amorphous indium gallium zinc oxide (In:Ga:Zn = 4:1:1 in atomic ratio) with interstitial oxygen, charge -1, with O bonded to Zn at 1.87 Å, In at 2.15 Å, In at 2.19 Å / DFT-r2SCAN (remark: a learned potential made the glass) / AIM charge q(O) of that atom: -1.09 e